Calculated properties

compound  space group  method  result
MnCoPt2  Pmmm  r²SCAN  magnetic moment 0.0 μB per atom
Ta3MoO6  R3  GGA-PBEsol  V/N 11 Å3/atom